Calculated properties

Al substituting for Ni at the symmetric Σ3 [1-10] tilt grain boundary with (111) boundary plane in fluorite NiSi2, Γ = 1/0.88 atoms/nm²; DFT-r2SCAN (remark: not checked against measurements; the solute relaxes over 1 Å off that site); lowest segregation energy, referenced to a substitutional site in bulk NiSi2 (negative values favour segregation) -1.47 eV
clean C54-TiSi2(001), C atom (in C6MoO5; bonded to Mo, and to 2 Si and 2 Ti of the surface) of reacted Mo(CO)6 (split into C6MoO5 (on Si and Ti) and O (on Si and Ti)), θ = 0.64 nm⁻²; PBEsol ΔSCF on r2SCAN+rVV10 geometries (remark: its lab check passed, but had no case like this; the thin slab distorts; the surface is metastable, as it has a lower form; other products may be lower); C 1s core-level binding energy (CLBE, Fermi-level reference, aligned to one measured peak) 283.12 eV
Rh(111)/double-layer graphene coincidence interface containing Co, a single solute atom per 0.81 nm², 13:16 in-plane cell ratio, misoriented by 13.9°, graphene strained -1.6%/-1.6%; r2SCAN+rVV10 (remark: not checked against measurements; an idealized interface, with no sites tried inside the graphene; the host has moments that may be an artifact); ΔE_seg (free surface) for a solute moving from a bulk Rh substitutional site onto the Rh fracture surface, negative if bound -0.27 eV
O vacancy close to the SiO2/Si0.25Ge0.75(001) interface, with unstrained Si0.25Ge0.75, at a depth of 4.0 Å in amorphous SiO2 from interface 1, 2-fold coordinated by Si; DFT-HSE06 (remark: one site in one model; one charge is only metastable; this method missed its lab check); defect transition level (+1/0) above EV of Si0.25Ge0.75 -2.80 eV; (+1/0) charge transition level below the CBM of Si0.25Ge0.75 3.63 eV; defect level (+1/0) above EV of a-SiO2 1.55 eV; energy from the +1/0 transition level up to the amorphous SiO2 CBM 5.92 eV
o-HfO2 in Pca2_1, pair made of O-site N and O-site N, charge +3, spin 1/2, on the O site with 3 Hf at a mean 2.10 Å and the O site with 4 Hf at a mean 2.18 Å, about C1 symmetry, nucleus: O with 3 Hf at 2.02 to 2.10 Å, 2.87 Å from the atom with the most spin; DD-PBE0 on HSE06 geometries (remark: the electron may be partly the host's own; the sign means little, as η is near 1); oxygen-17 quadrupole coupling constant (QCC) 1.01 MHz
alpha-quartz SiO2 in P3221, Al on Si's site next to Zr on Si's site, net spin 2 μB at charge +1 and 1 μB at charge 0, in a metastable form at charge 0; DD-r2SCAN (remark: it has rearranged away from the named sites; the same atoms are lower as another defect; such values missed their lab check); photon energy of vertical emission on electron capture at charge +1, if radiative 5.78 eV; vertical optical ionization energy, electron to the conduction band, initial charge state 0 10.24 eV; vertical emission energy for recombination of a valence band hole with the defect in charge state 0 0.34 eV; vertical excitation energy from the VBM to the defect level, initial charge state +1 4.80 eV
wurtzite GaN, pair made of a N vacancy defect and Ga-site Cd, charge +1, spin 1/2, about Cs symmetry, nucleus: Ga with 4 N at 1.89 to 1.96 Å, 3.18 Å from the atom with the most spin; DD-PBE0 on HSE06 geometries (remark: this charge is never the stable one; rough, as it's sensitive to the k-mesh; the isotropic part lacks core polarization); A_iso(⁶⁹Ga) 19.9 MHz; Ga-69 dipolar hyperfine constant A_dip (A∥ = A_iso + 2A_dip) 0.83 MHz
amorphous In-Ga-Zn oxide (In:Ga:Zn = 2:1:2), Zn atom (bonded to 4 O; 3.77 Å from the defect) at interstitial H (charge +1; as a hydroxyl; nearest metals Zn at 2.4 Å, Zn at 2.5 Å, Zn at 2.5 Å, In at 2.6 Å and In at 3.0 Å); DFT-r2SCAN (remark: such values missed their lab check; a learned potential made the glass; includes a lasting rearrangement of the glass); ⁶⁷Zn quadrupolar coupling constant C_Q 20.9 MHz; EFG asymmetry parameter η 0.82
amorphous In-Zn mixed oxide with a molar In-to-Zn ratio of 1:1, O atom (bonded to 2 In and 2 Zn; 2.90 Å from the defect) at interstitial H (charge +1; as a hydroxyl; nearest metals Zn at 2.5 Å, Zn at 2.5 Å, Zn at 2.5 Å, In at 2.7 Å and In at 2.8 Å); DFT-r2SCAN (remark: not checked against measurements; a learned potential made the glass; includes a lasting rearrangement of the glass; without the cell's charged background, about 0.2 eV higher per unit of positive charge; with the core hole its sign may differ); initial-state O 1s core-level shift (CLS) from the mean O binding energy in the defect-free film 0.46 eV; initial-state O 1s core-level shift (CLS) from the same atom's binding energy in the pristine structure 0.27 eV
In-Ga-Zn oxide (amorphous, 10:1:1 metal atomic ratio), In atom (bonded to 5 O; 2.84 Å from the defect) at interstitial H (charge +1; as a hydroxyl; nearest metals In at 2.5 Å, In at 2.6 Å, In at 2.6 Å, In at 2.8 Å and In at 3.1 Å); HSE06 on r2SCAN geometries (remark: such values missed their lab check, which had only other elements; a learned potential made the glass; includes a lasting rearrangement of the glass); quadrupole coupling constant C_Q of ¹¹⁵In 113 MHz
amorphous In2O3, In atom (neighbours O at 2.05, 2.11, 2.16 and 2.19 Å; H at 1.88 Å; nearest metal In at 3.25 Å; 1.88 Å from the defect) at interstitial H (charge -1; as H on metal; nearest metals In at 1.9 Å, In at 2.7 Å, In at 2.9 Å, In at 3.1 Å and In at 3.2 Å); HSE06 ΔSCF on r2SCAN geometries (remark: not checked against measurements; a learned potential made the glass; usually not the lowest form at this charge; without the cell's charged background, about 0.2 eV higher per unit of positive charge); In 3d chemical shift in binding energy, referenced to the average of all In sites in the defect-free film -0.48 eV
h-BN in P6_3/mmc, pair made of B-site Mg and N-site C, at the measured lattice, charge +1, spin 1/2, about Cs symmetry, nucleus: B with 3 N at 1.44 to 1.45 Å, 1.44 Å from the atom with the most spin, mean of 2 alike; r2SCAN on HSE06 geometries; CQ(¹¹B) 3.70 MHz; net unpaired spin inside the atomic Voronoi polyhedron 0.003 electrons
Ru(CH3C(CH2)CH3)Cl3 adsorbed on Al/Ru-terminated RuAl(110); rev-vdW-DF2; shortest adsorbate-to-substrate Ru–Al bond distance 2.31 Å; nearest-neighbour distance from adsorbate Ru to surface Ru 3.05 Å; shortest adsorbate-to-substrate C–Ru bond distance 2.22 Å; shortest adsorbate-to-substrate Cl–Ru bond distance 2.37 Å; Ru–C bond length in the adsorbate 2.27 Å; Ru–H bond length in the adsorbate 1.92 Å
ordered AlSb0.5As0.5 in P-4m2, Al-site Ti, alloy with an ordered atomic arrangement; DD-RSH-CAM (remark: spin-orbit coupling matters here, and is left out; less sure for a partly filled d or f shell; this method missed its lab check); acceptor ionization energy (1-/0) 1.09 eV; (1-/0) thermodynamic transition level below the conduction band edge 0.34 eV
amorphous Ga-Zn oxide (Ga:Zn = 2:1), Ga atom (bonded to 4 O; 3.90 Å from the defect) at an O vacancy with one H 2.2 Å away (charge -1; as H on metal; the missing O was bonded to 2 Ga and 1 Zn; the metals nearest to the vacant site are Ga at 1.2 Å, Zn at 1.9 Å, Ga at 2.4 Å, Ga at 2.7 Å and Zn at 3.1 Å); DFT-r2SCAN (remark: not checked against measurements; a learned potential made the glass; metals trap two of the electrons; without the cell's charged background, about 0.2 eV higher per unit of positive charge; with the core hole its sign may differ); initial-state Ga 1s core-level shift (CLS) from the mean Ga binding energy in the defect-free film -0.13 eV; initial-state Ga 1s core-level shift (CLS) from the same atom's binding energy in the pristine structure -0.07 eV
CsCl-type IrAl(110) / one sheet of graphene / CsCl-type IrAl(110) junction, listed from the bottom up, matched at 4:10:4 surface cells, strained by up to 1.4%, each crystal's close-packed rows turned from the last one's by 6° then 6°, taking the sheet's zigzag rows; vdW-DF-cx (remark: the same calculation in r2SCAN missed its lab check; an idealized interface); work of adhesion (between the graphene and the upper IrAl) 0.42 J/m²
gaseous CF2=CH, name: 2,2-difluorovinyl radical; G0W0@ωB97X-D3(BJ)//ωB97X-D3(BJ) (remark: not checked against measurements); vertical ionization energy from occupied level 7 (counted from the HOMO, degenerate levels as one) 18.3 eV; vertical ionization energy from occupied level 8 (counted from the HOMO, degenerate levels as one) 18.5 eV; vertical ionization energy from occupied level 9 (counted from the HOMO, degenerate levels as one) 18.8 eV; vertical ionization energy from occupied level 10 (counted from the HOMO, degenerate levels as one) 20.0 eV; vertical ionization energy from occupied level 11 (counted from the HOMO, degenerate levels as one) 21.7 eV; vertical ionization energy from occupied level 12 (counted from the HOMO, degenerate levels as one) 25.3 eV
gas-phase ligand exchange Mo(CH2CHCH2)Cp(CO)2 + AlI3 → MoCpI(CO)2 + Al(CH2CHCH2)I2; transition-state theory with Eckart tunneling on r2SCAN-D4//ωB97X-D3(BJ) (remark: not checked against measurements); log₁₀ of the rate coefficient in cm³ molecule⁻¹ s⁻¹ at 100 °C in the high-pressure limit -24.8; log₁₀ of the rate coefficient in cm³ molecule⁻¹ s⁻¹ at 200 °C in the high-pressure limit -21.7; log₁₀ of the rate coefficient in cm³ molecule⁻¹ s⁻¹ at 300 °C in the high-pressure limit -20.6; log₁₀ of the rate coefficient in cm³ molecule⁻¹ s⁻¹ at 400 °C in the high-pressure limit -19.9
otherwise H-terminated diamond (111) surface, reaction PH3(g) → PH2* + H* (dissociative adsorption) at two neighbouring top atoms (bare C and bare C), 0.88 nm² surface cell; HSE06-D3(BJ)//r2SCAN+rVV10 (remark: r2SCAN+rVV10 missed its lab check on barriers; a spin crossing wasn't calculated; its electronic state is in doubt); Ea from the adsorbed state 0.05 eV; reverse barrier 3.34 eV; max(Ej − Ei) over all states i and later states j of the reaction path 0.05 eV
wurtzite AlN in P6_3mc, pair made of Al-site Ti and Al-site Ge, charge -1, spin 1/2, about Cs symmetry, nucleus: N with 3 Al at 1.86 to 1.88 Å and 1 Ti at 2.06 Å, 2.06 Å from the atom with the most spin, mean of 2 alike; DD-PBE0 on HSE06 geometries; isotropic hyperfine parameter A_iso of ¹⁴N -1.56 MHz; nitrogen-14 anisotropic hyperfine parameter (A∥ − a)/2 1.07 MHz; ¹⁴N quadrupole coupling constant e²qQ/h -0.63 MHz; net unpaired spin inside the atomic Voronoi polyhedron 0.024 electrons
N on Te's site beside N on Te's site in the same plane in free-standing monolayer 2H-MoTe2; DFT-HSE06 (remark: not checked against measurements); complex binding energy (energy cost of separating the pair) for neutral defects 0.17 eV
gaseous RhH2F(CO)3; ωB97X-D3(BJ); molecular dipole moment 4.42 D
single antimony adatom at an A-type step, with its square microfacet, on Hf(0001); DFT-PBEsol (remark: the same calculation in r2SCAN+rVV10 missed its lab check on barriers); terrace migration energy for hopping, upper terrace 0.062 eV; diffusion barrier for hopping along the lower step edge 0.318 eV; step-descent barrier by hopping, from the upper step edge 0.817 eV; Ehrlich–Schwöbel barrier via hopping (saddle-point energy at the step minus that on the terrace) 0.863 eV; downhill exchange barrier at the step, from the upper edge 0.238 eV; step-edge (Ehrlich–Schwoebel) barrier for interlayer exchange, descent saddle minus terrace saddle 0.285 eV
amorphous HfSiO4, reaction Si-O + CH3OH → Si-OCH3 + H-O of one molecule with one Si-O bond, at one 1.62 Å bond picked for a low transition state, with the attacked Si bonded to 4 O, and the leaving O to 1 Si and 2 Hf at angles of 93° and 171° to the bond; PBE0-D3(BJ) on r2SCAN+rVV10 geometries (remark: barely checked against measurements; a learned potential made the glass; other bonds change too; probably about 0.2 eV too low, to judge by coupled cluster on molecules; the search is unsure in glasses with a metal; the highest of 2 saddles; includes the molecule's move from another atom, where it may react more easily; the attacked bond doesn't fully break; a higher saddle may lie on the way); E_act with respect to the molecule's most favorable state next to the bond 1.33 eV
amorphous Ga-Zn mixed oxide with a molar Ga-to-Zn ratio of 5:1, O atom (bonded to 3 Ga; 3.83 Å from the defect) at an O vacancy (charge +2; the missing O was bonded to 3 Ga; nearest metals Ga at 2.0 Å, Ga at 2.1 Å, Ga at 2.7 Å, Ga at 2.7 Å and Zn at 3.2 Å); LAK on r2SCAN geometries (remark: such values missed their lab check; a learned potential made the glass); ¹⁷O NMR quadrupolar coupling parameter C_Q 4.27 MHz
Ta2C in P-3m1, Cr on Ta's site, rich limits set by the pure elements or spontaneous vacancies, ignoring other compounds; DFT-r2SCAN (remark: not checked against measurements); dissolution energy of Cr from bulk Cr (Ta-rich) 1.67 eV; dissolution energy of Cr from bulk Cr (C-rich) 0.57 eV
Co substituting for Si at the Σ3 (112)[1-10] symmetric tilt grain boundary in fluorite CoSi2, substituting for Si 1.3 Å from the boundary plane, one antisite atom per 1.04 nm²; DFT-r2SCAN (remark: not checked against measurements); segregation energy relative to a substitutional site in bulk CoSi2 (negative = favorable segregation) -0.79 eV
reactant complex (RC) of the protolysis Ta(CH3)3Cl2(g) + CH3SH(g) → Ta(CH3S)(CH3)3Cl(g) + HCl(g), S = 0; PBE0-D3(BJ)//ωB97X-D3(BJ) (remark: not checked against measurements); enthalpy relative to the separated reactants at 298 K -24.1 kJ/mol
V2N in P-31m, interstitial Re atom; RPBE on r2SCAN geometries (remark: not checked against measurements); E_sol(Re) vs. bulk Re 5.85 eV
amorphous In-Ga mixed oxide with a molar In-to-Ga ratio of 2:1, O atom (bonded to 1 In and 2 Ga; 2.61 Å from the defect) at an O vacancy (charge +2; the missing O was bonded to 4 In; nearest metals In at 2.2 Å, In at 2.4 Å, In at 2.6 Å, In at 2.7 Å and In at 3.5 Å); LAK on r2SCAN geometries (remark: such values missed their lab check; a learned potential made the glass); ¹⁷O NMR quadrupolar coupling parameter C_Q 3.96 MHz
cubic GaAs, pair made of As-site Te and an As-on-Ga antisite defect, most stable configuration of each charge state; DFT-r2SCAN; lowest principal elastic dipole moment at charge 0 (positive sign: defect expands the lattice) 8.6 eV; middle principal value of the elastic dipole tensor Pij at q = 0 (positive = expands the crystal) 8.6 eV; largest eigenvalue of the defect force-dipole tensor at charge 0 (positive when the defect expands the lattice) 9.2 eV
α-BeO, pair made of Be-site B and Be-site B, most stable configuration of each charge state; DFT-HSE06 (remark: not checked against measurements); acceptor ionization energy (1-/0) 7.59 eV; pressure coefficient of the (0/-1) charge transition level with respect to the valence band edge 37 meV/GPa; pressure dependence of the (0/-1) level depth below EC, d(EC − ET)/dP 13 meV/GPa